Calculated properties

When the 9 non-hydroxyl O atoms (those within 4 Å of the defect) at interstitial H (charge -1; as a hydroxyl; nearest metals In at 2.5 Å, Zn at 2.7 Å, Zn at 2.7 Å, In at 3.6 Å and Ga at 3.6 Å) in reduced-density amorphous InGaZnO4 (ρ = 4.75 g cm⁻³) is calculated with DFT-r2SCAN (remark: not checked against measurements; a learned potential made the glass; metals trap two of the electrons, and in HSE06 such forms are almost never as stable as charge +1; without the cell's charged background, about 0.2 eV higher per unit of positive charge), the initial-state contribution to the mean oxygen 1s binding-energy shift from the same atoms in the absence of the defect is -0.11 eV.
When the 15 O atoms (those within 4 Å of the defect) at an O vacancy holding one H (charge +1; as H on metal; the missing O was bonded to 3 In and 1 Ga; nearest metals Ga at 2.0 Å, In at 2.1 Å, In at 2.2 Å, In at 2.4 Å and In at 3.6 Å) in In-Ga-O in the amorphous phase (In:Ga at. ratio 3:1) is calculated with DFT-r2SCAN (remark: not checked against measurements; a learned potential made the glass; without the cell's charged background, about 0.2 eV higher per unit of positive charge), the initial-state contribution to the mean oxygen 1s binding-energy shift from the same atoms in the absence of the defect is 0.18 eV.